SrS2(100) slab (space group I4/mcm, no. 140), S termination above Sr, from the bulk band edges | DFT-HSE06 | CBM depth below vacuum: 2.58 eV